We ran EAM (force field) on a (10-10)-oriented surface of Ti₂PtAl₃ in P6₃/mmc (13.4 Å thick) and found that its surface energy γ is 1.05 J/m². When RuCoRh in Pmm2 is calculated with DFT (PBEsol), the density of states within about 0.4 eV of the Fermi energy is 1.330 states/eV per atom, the degree of spin polarisation around E_F is -9.37 % and the highest spin moment of any atom is 1.308 μB. We ran r²SCAN+rVV10 on Se substituting for Te (site 2 of 6) in BiSb2GaTe6 in P1 (1 in 18) (remark: doubtful: the cells may differ in a second way, such as a distortion that only some of them made, so their differences needn't come from the stated change) and found that its density of states within about 0.4 eV of the Fermi energy is 0.065 states/eV per atom. When rock-salt CeO is calculated with SevenNet-l3i5 (machine-learned potential), the V/N is 15.5 Å^3/atom. We ran DFT (LDA) on CsRbAg₂S₆ in C2 (remark: doubtful: it includes the strain energy of another functional's geometry) and found that its ΔE_f is -0.47 eV per atom. We ran DFT (r2SCAN) on TiCuGa in P-62m and found that its ΔE_f is -0.32 eV per atom. We ran HSEsol on the (010) surface of TaAu5 in Amm2 (5.6 Å film) (remark: doubtful: the cells may differ in a second way, such as a distortion that only some of them made, so their differences needn't come from the stated change) and found that its density of states within about 0.2 eV of the Fermi energy is 0.395 states/eV per atom. We ran DFT (r2SCAN) on GeSiN₂O in Cc and found that its V/N is 12.8 Å^3/atom. We ran DFT (LDA) on InAlSb₂ in R3m (biaxially strained by -1% in the (0001) plane ({111} in cubic notation)) and found that its calculated maximum bandgap in the neighbourhood of the Fermi energy is 0.534 eV and its calculated electronic gap between occupied and empty levels is 0.534 eV. We ran rev-vdW-DF2 on a freestanding sheet of SnP₂O₆F₂ in P-3 (2-layer slab) and found that its IP is 8.88 eV. When PbTe₂ in Pa-3 is calculated with PET-OMat-S (machine-learned potential), the ΔE_f is -0.23 eV per atom. When a (11-20)-oriented surface of Co₃Zn in R-3m (7.5 Å thick) is calculated with DFT (PBEsol), the surface energy γ is 2.32 J/m². We ran DFT (LDA) on a (0001)-oriented surface of Ca₃InN₃ in P6₃/m (7.5 Å thick) and found that its IP is 4.37 eV. When Ti₅Co₆Ni in Immm is calculated with hybrid DFT (HSE06) (remark: doubtful: it includes the strain energy of another functional's geometry), the ΔE_f is -0.11 eV per atom. We ran PBEsol+DMFT on As substituting for P (site 3 of 3) in La2Ni4GeP3 in Cmm2 (1 in 9) and found that its largest paramagnetic-state d-shell local moment at long times is 0.041 μB and its max. d-shell μ_inst is 0.988 μB. When a neutral Al vacancy defect (next to 4 As) in Al₄NAs₃ in C2 (48-site supercell) is calculated with hybrid DFT (HSE06), the density of states within about 0.4 eV of the Fermi energy is 0.107 states/eV per atom.